Relaxed structures from a DFT study of an As dangling bond (backed by one As, one Ga and one In) near the interface of Al2O3 on As-terminated In0.5Ga0.5As(001)

They can include metastable forms and reference structures, such as a clean host or a free molecule. Learned potentials proposed many of the starting structures, and made any amorphous part.

A reaction's end (Al58As56Ga24H4In24O81, charge -1, net moment 1 μB), relaxed in HSE06:
247
Lattice="11.849 0 0 0 11.7451 0 -0.5169 -0.4714 31.2563" pbc="T T T"
As 4.048 4.738 0.126
As 0.971 0.676 0.252
As 8.17 7.672 0.293
As 8.441 1.829 0.393
As 10.649 4.728 0.404
H 5.248 5.637 0.368
As 0.632 6.422 0.493
As 3.531 9.329 0.622
As 9.696 9.576 0.667
In 5.972 2.719 1.309
In 5.857 8.688 1.545
In 11.803 2.667 1.593
Ga 2.75 11.461 1.613
Ga 8.74 11.61 1.818
Ga 2.637 5.708 1.861
Ga 9.032 5.829 1.884
In 11.769 8.531 1.899
As 4.264 1.313 2.918
As 7.393 4.261 3.017
As 10.219 1.284 3.247
As 4.242 7.151 3.157
As 7.333 10.107 3.225
As 1.464 4.076 3.267
As 1.473 10.08 3.293
As 10.189 7.209 3.51
Ga 2.954 2.69 4.598
Ga 8.741 2.772 4.564
In 5.785 5.625 4.606
In 5.718 11.635 4.593
Ga 2.882 8.594 4.667
In -0.07 5.583 4.771
Ga 8.707 8.676 4.771
In 11.726 11.535 4.753
As 1.545 1.271 6.129
As 7.369 1.309 6.079
As 4.236 4.168 6.138
As 7.323 7.142 6.137
As 4.203 10.123 6.128
As 10.072 4.182 6.158
As 1.506 7.141 6.16
As 10.1 10.109 6.219
In -0.11 2.726 7.567
In 5.814 2.731 7.628
Ga 2.851 5.657 7.582
Ga 8.724 5.705 7.595
In -0.126 8.598 7.624
In 5.776 8.645 7.611
Ga 2.847 11.553 7.628
Ga 8.723 11.608 7.593
As 4.209 1.275 9.116
As 10.118 1.294 9.058
As 1.451 4.227 9.058
As 7.367 4.251 9.095
As 4.181 7.143 9.059
As 10.088 7.159 9.094
As 1.459 10.093 9.094
As 7.372 10.132 9.077
Ga 2.819 2.772 10.527
Ga 8.766 2.782 10.508
In 11.67 5.659 10.537
Ga 2.812 8.585 10.533
In -0.151 11.573 10.538
In 5.741 5.701 10.567
Ga 8.733 8.673 10.551
In 5.807 11.569 10.6
As 1.41 1.357 11.99
As 7.402 1.376 12.019
As 10.11 4.179 12.048
As 1.394 7.138 12.001
As 7.33 7.2 12.006
As 4.217 10.025 11.992
As 10.113 10.139 12.043
As 4.158 4.218 12.059
Ga 2.822 -0.178 13.298
Ga 8.683 5.685 13.398
Ga 8.793 -0.043 13.482
In 5.822 2.813 13.548
Ga 2.7 5.647 13.485
In -0.158 8.626 13.498
In -0.143 2.763 13.601
In 5.778 8.615 13.592
As 4.157 1.237 14.794
As 1.444 10.232 14.811
As 4.03 7.102 14.937
As 9.992 7.124 14.867
As 7.427 10.255 14.89
As 1.395 4.233 15.145
As 7.328 4.404 15.054
As 10.145 1.329 15.154
Ga 2.865 8.849 16.269
Ga 8.802 8.766 16.306
In 5.642 -0.213 16.362
Ga 2.788 2.511 16.415
Ga 8.708 2.925 16.473
In 11.533 5.777 16.486
In -0.067 -0.244 16.602
In 5.531 5.709 16.578
As 0.754 7.973 17.491
As 6.586 7.972 17.509
H 8.427 0.33 17.753
As 2.13 0.564 17.792
As 7.316 1.363 17.768
As 4.561 3.514 17.768
As 10.656 9.463 17.908
As 4.684 9.596 17.853
As 9.973 4.53 18.254
H 1.075 7.681 18.942
Al 2.993 3.972 19.441
O 9.593 -0.215 19.748
O 1.392 4.686 19.75
O 6.866 5.926 19.837
Al -0.183 3.772 19.869
Al 6.902 7.872 19.909
O -0.027 1.986 19.956
Al 8.619 5.741 19.994
Al 1.545 1.074 20.077
Al 7.444 1.765 20.196
O 6.928 9.645 20.19
O 4.516 0.378 20.321
O 8.757 7.518 20.408
Al 10.381 1.082 20.508
O 9.107 2.364 20.53
Al 8.319 10.7 20.519
O 2.728 2.513 20.629
O 3.804 5.195 20.551
Al 5.619 10.851 20.637
O 6.082 2.813 20.713
Al 4.479 1.991 20.76
Al 5.457 5.778 20.878
O 7.114 0.191 20.957
Al 2.115 5.87 21.036
O 5.432 7.545 21.082
O 1.092 -0.093 21.281
O 2.617 7.552 21.397
O 11.128 3.888 21.593
O 8.723 4.99 21.624
O 0.375 6.414 21.584
Al 9.811 8.283 21.676
O -0.338 8.914 21.842
O 9.11 9.915 21.89
Al 9.307 3.348 22.028
Al 4.124 8.348 22.01
O 4.718 10.066 22.021
O 10.472 0.785 22.285
O 6.214 5.153 22.401
Al 1.061 7.884 22.37
Al 0.603 10.43 22.372
O 4.39 2.695 22.487
Al 6.156 3.353 22.464
O 1.974 4.8 22.496
Al 0.17 5.019 22.623
O 7.771 2.58 22.668
Al 2.704 3.243 22.76
Al 7.89 5.924 22.942
O 9.245 7.203 22.995
O 1.898 9.43 23.019
Al 9.685 10.894 23.246
Al 11.395 1.889 23.326
O 1.22 2.477 23.296
Al 4.765 11.012 23.588
O 10.08 3.037 23.677
O 4.078 7.745 23.711
O 5.859 0.781 23.766
O 11.366 10.757 23.824
O 8.441 0.089 24.05
O 3.512 0.552 24.119
Al 7.419 1.541 24.068
O 1.214 7.323 24.06
O 7.054 7.101 24.209
O 6.093 3.169 24.311
O 11.408 5.211 24.301
O 8.277 4.885 24.41
O 6.101 10.053 24.379
Al 4.615 1.97 24.47
O 8.998 9.494 24.518
O 3.21 3.334 24.612
Al 8.756 7.771 24.62
Al 2.549 8.596 24.55
Al 5.365 7.197 24.778
O 3.73 9.999 24.838
Al 9.935 4.319 24.906
O -0.034 1.422 24.984
Al 7.67 10.507 24.981
Al 6.655 4.613 25.147
Al 1.497 2.424 25.196
O 5.102 5.492 25.279
Al 0.792 6.117 25.297
Al -0.161 -0.249 25.4
Al 2.989 -0.265 25.666
Al 3.565 4.65 25.815
O 7.809 1.671 25.888
O 2.45 5.943 25.909
O 1.326 10.781 25.933
O 9.512 7.039 25.96
Al 5.283 9.871 25.993
O 0.944 3.73 26.201
O 2.431 1.342 26.261
O 4.912 2.036 26.294
O 5.298 8.113 26.295
O 2.188 8.476 26.3
O 9.817 3.472 26.446
O 10.296 0.095 26.481
Al 9.459 1.694 26.631
O 7.065 10.271 26.606
O 6.8 4.092 26.792
Al 6.504 2.336 26.913
O 0.258 6.759 26.853
O 4.387 11.151 26.856
Al 10.56 7.586 27.227
O 11.11 9.289 27.25
Al 1.103 9.594 27.338
Al 3.428 2.082 27.537
O 3.406 3.9 27.453
Al 2.099 7.021 27.456
Al 1.084 3.712 27.943
Al 5.179 7.649 28.031
Al 10.588 10.856 27.984
O 3.791 6.581 28.205
Al 9.656 3.739 28.324
Al 7.645 10.061 28.276
O 9.31 1.976 28.379
Al 6.721 4.888 28.368
O 6.561 6.622 28.419
O 8.353 8.509 28.416
O 0.428 11.159 28.366
O 6.827 2.101 28.615
O 1.785 2.159 28.592
O 1.619 5.377 28.649
O 1.745 8.486 28.644
Al 4.711 11.266 28.627
O 11.325 4.14 28.651
O 4.684 9.196 28.742
O 9.011 11.149 28.692
O 8.433 4.954 28.767
O 10.32 6.793 28.815
O 4.385 1.375 28.867
Al 3.558 4.974 28.978
O 6.5 11.226 29.012
Al 8.414 6.896 29.108
O 5.333 4.19 29.165
O 2.945 11.058 29.162
Al 7.973 0.831 29.289
Al -0.122 5.759 29.345
Al 1.519 0.481 29.351
Al 3.047 9.297 29.568
Al 5.466 2.47 29.78
H 9.545 9.385 30.493

A reaction's end (Al58As56Ga24H4In24O81, charge -1, net moment 1 μB), relaxed in HSE06:
247
Lattice="11.849 0 0 0 11.7451 0 -0.5169 -0.4714 31.2563" pbc="T T T"
As 9.921 9.381 0.014
As 0.942 0.736 0.243
As 7.915 2.237 0.176
As 4.164 4.718 0.199
As 8.173 7.664 0.216
As 10.699 4.832 0.401
H 5.284 5.733 0.364
As 0.693 6.526 0.531
As 3.525 9.347 0.644
H 9.22 10.698 0.672
In 5.892 8.761 1.519
In 0.02 2.784 1.576
Ga 2.675 11.464 1.608
In 5.739 2.932 1.672
Ga 8.576 0.227 1.799
Ga 9.012 5.9 1.84
Ga 2.666 5.76 1.885
In 11.591 8.659 1.872
As 4.137 1.3 3.026
As 7.39 4.413 3.129
As 10.162 1.509 3.207
As 4.237 7.242 3.162
As 7.365 10.197 3.171
As 1.473 4.152 3.301
As 1.384 10.121 3.279
As 10.126 7.266 3.508
Ga 8.72 2.9 4.642
In 5.722 11.638 4.608
Ga 2.879 2.733 4.682
In 5.732 5.753 4.684
Ga 2.826 8.659 4.659
In 11.628 11.636 4.673
In 11.744 5.667 4.759
Ga 8.666 8.756 4.772
As 1.449 1.308 6.144
As 7.342 1.371 6.085
As 4.157 10.175 6.134
As 4.202 4.225 6.168
As 10.063 4.289 6.209
As 1.474 7.203 6.166
As 7.303 7.237 6.184
As 10.071 10.194 6.204
Ga 8.693 -0.074 7.601
In 5.789 2.786 7.646
In 11.699 2.791 7.602
Ga 2.814 5.716 7.6
Ga 8.695 5.788 7.637
In 5.73 8.718 7.64
In 11.691 8.676 7.614
Ga 2.796 11.605 7.629
As 4.17 1.326 9.115
As 10.084 1.347 9.078
As 1.424 4.284 9.079
As 7.343 4.304 9.114
As 4.15 7.194 9.077
As 10.07 7.24 9.111
As 1.429 10.143 9.107
As 7.345 10.198 9.092
Ga 2.795 2.822 10.539
Ga 8.736 2.831 10.528
In 11.641 5.719 10.548
Ga 2.782 8.632 10.548
In 5.773 -0.118 10.608
In 11.67 -0.122 10.551
In 5.713 5.749 10.58
Ga 8.706 8.736 10.568
As 1.391 1.399 11.999
As 7.376 1.419 12.033
As 1.372 7.182 12.016
As 7.31 7.245 12.015
As 4.196 10.067 11.998
As 10.09 4.227 12.056
As 4.138 4.26 12.072
As 10.092 10.187 12.06
Ga 2.802 -0.141 13.305
Ga 8.661 5.726 13.407
Ga 8.769 -0.002 13.494
Ga 2.68 5.687 13.493
In -0.181 8.666 13.512
In -0.162 2.805 13.604
In 5.801 2.854 13.561
In 5.757 8.656 13.6
As 4.144 1.265 14.798
As 1.433 10.262 14.82
As 4.015 7.137 14.944
As 9.976 7.156 14.878
As 7.411 10.287 14.9
As 1.383 4.266 15.149
As 7.317 4.435 15.063
As 10.133 1.362 15.156
Ga 8.787 8.797 16.314
Ga 2.851 8.878 16.283
In 5.627 -0.184 16.373
Ga 2.778 2.541 16.413
Ga 8.7 2.949 16.477
In 11.522 5.802 16.489
In -0.081 -0.215 16.603
In 5.514 5.733 16.577
As 0.742 7.997 17.496
As 6.575 7.988 17.509
H 8.425 0.344 17.741
As 2.126 0.585 17.782
As 7.315 1.38 17.771
As 4.564 3.527 17.758
As 10.648 9.49 17.915
As 4.682 9.617 17.866
As 9.982 4.522 18.245
H 1.063 7.705 18.948
Al 2.997 3.953 19.44
O 9.588 -0.231 19.748
O 1.397 4.667 19.748
O 6.866 5.909 19.824
Al -0.178 3.752 19.865
Al 6.903 7.852 19.904
O -0.021 1.966 19.96
Al 8.62 5.72 19.974
Al 1.552 1.057 20.075
Al 7.453 1.75 20.203
O 6.93 9.622 20.194
O 4.507 0.356 20.317
O 8.763 7.493 20.39
Al 10.389 1.056 20.51
O 9.122 2.343 20.525
Al 8.318 10.679 20.52
O 2.732 2.496 20.634
O 3.808 5.172 20.554
Al 5.612 10.826 20.62
O 6.077 2.793 20.709
Al 4.479 1.965 20.765
O 7.109 0.171 20.947
Al 5.46 5.755 20.871
Al 2.119 5.844 21.038
O 5.437 7.521 21.081
O 1.105 -0.12 21.27
O 2.621 7.526 21.393
O 11.132 3.879 21.585
O 8.725 4.963 21.598
O 0.382 6.39 21.594
Al 9.821 8.25 21.658
O -0.328 8.89 21.838
O 9.118 9.878 21.877
Al 9.324 3.332 22.019
Al 4.125 8.326 22.005
O 4.72 10.041 22.011
O 10.486 0.745 22.284
O 6.224 5.129 22.394
Al 1.069 7.86 22.373
Al 0.621 10.406 22.366
O 4.39 2.662 22.491
Al 6.161 3.328 22.459
O 1.98 4.768 22.493
O 7.78 2.551 22.638
Al 0.181 4.99 22.628
Al 2.698 3.208 22.759
Al 7.905 5.893 22.919
O 9.245 7.172 22.976
O 1.913 9.406 23.014
Al 9.71 10.836 23.235
Al 11.397 1.848 23.338
O 1.218 2.437 23.3
Al 4.774 10.98 23.579
O 5.871 0.752 23.735
O 10.093 3.011 23.67
O 4.083 7.724 23.704
O 11.385 10.718 23.823
O 8.445 0.015 24.008
Al 7.454 1.48 24.009
O 3.52 0.514 24.111
O 1.218 7.31 24.068
O 7.064 7.038 24.235
O 6.097 3.154 24.299
O 11.434 5.175 24.309
Al 4.617 1.94 24.433
O 8.297 4.848 24.373
O 6.108 10.013 24.369
O 9.018 9.432 24.52
O 3.202 3.295 24.605
Al 8.786 7.707 24.622
Al 2.559 8.575 24.554
Al 5.363 7.176 24.777
O 3.744 9.97 24.84
Al 9.946 4.299 24.907
O -0.033 1.377 24.995
Al 7.686 10.447 24.963
Al 6.654 4.635 25.091
Al 1.507 2.378 25.209
O 5.08 5.471 25.249
Al 0.789 6.116 25.309
Al -0.151 -0.299 25.409
Al 3.005 -0.3 25.67
O 7.877 1.661 25.792
Al 3.564 4.609 25.804
O 2.441 5.894 25.921
O 9.592 6.946 25.918
O 1.341 10.734 25.934
Al 5.298 9.844 25.992
O 4.916 1.978 26.246
O 0.956 3.661 26.235
O 2.446 1.295 26.274
O 5.296 8.086 26.296
O 2.213 8.431 26.307
O 9.841 3.439 26.442
O 10.309 0.039 26.492
Al 9.492 1.655 26.615
O 7.081 10.249 26.593
Al 6.532 2.331 26.742
O 6.8 4.091 26.729
O 0.28 6.731 26.884
O 4.398 11.111 26.869
Al 10.552 7.545 27.247
O 11.129 9.245 27.257
Al 1.118 9.543 27.34
O 3.462 3.846 27.437
Al 3.477 2.028 27.538
Al 2.109 6.974 27.47
Al 1.092 3.647 27.97
Al 5.173 7.603 28.028
Al 10.608 10.805 28.01
O 3.799 6.516 28.224
O 8.412 8.409 28.238
Al 9.674 3.692 28.307
Al 6.736 4.851 28.324
Al 7.691 9.977 28.251
O 9.345 1.923 28.373
O 6.864 1.988 28.391
O 6.56 6.578 28.38
O 0.452 11.115 28.379
O 1.838 2.114 28.609
Al 4.74 11.217 28.638
O 11.339 4.071 28.68
O 8.442 4.9 28.724
O 1.654 5.281 28.696
O 1.767 8.445 28.651
O 9.018 11.104 28.703
O 10.334 6.708 28.813
O 4.685 9.143 28.757
O 4.442 1.335 28.892
Al 3.591 4.885 28.963
O 6.532 11.131 29.013
Al 8.431 6.841 29.071
Al 7.944 0.778 29.207
O 5.385 4.106 29.153
O 2.97 11.031 29.179
Al 1.542 0.447 29.354
Al -0.119 5.687 29.397
Al 3.053 9.268 29.58
Al 5.658 2.384 29.68
